## α-CaAlF5 (C2/c), holes
HSE06 + spin-orbit coupling results
remark: The holes are so heavy that they may hop rather than move in bands, which the calculation assumes
Seebeck coefficient at 300 K (doping 1e+18 per cm³): 762 μV/K
Seebeck coefficient at 300 K (doping 1e+19 per cm³): 564 μV/K
Seebeck coefficient at 300 K (doping 1e+20 per cm³): 368 μV/K
Seebeck coefficient at 300 K (doping 1e+21 per cm³): 186 μV/K